Calculated properties

formula & space group & system & theory & remark & electron effective mass [electron masses] \\
\hline
BaSCl & C2/m & - & GLLB-SC & - & 1.04 \\
HfS3 (hafnium trisulphide) & Cmcm, No. 63 & - & r2SCAN+D3(BJ) & - & 0.63 \\
CdZn5Se4Te2 & P31m & +1.6% biaxial strain in the (0001) plane, other dimensions held & r2SCAN & - & 0.12 \\
Sc2GeO5 & C2/c, No. 15 & - & AM05 & - & 1.08 \\
C3H5NTe2 & P-1 & - & PBEsol+D3 & doubtful & 1.27 \\
BaSrZr2O6 & Imm2, No. 44 & +2% strain along [100], no Poisson relaxation & r2SCAN & - & 0.68 \\
Ca2ZnSO6 & R-3 & - & r2SCAN & - & 0.52 \\
Cs4Ca4AsPSb2 & Aem2, No. 39 & - & r2SCAN & doubtful: two programs disagree under PBEsol & 0.53 \\